Calculated properties

When Ti3S2Se4 in P-3m1 is calculated with HSE06+D3(BJ), the bulk modulus B0 is 48 GPa. We ran PBEsol on hexagonal BaP in P-6m2 and found that its V/N is 32.2 Å3/atom.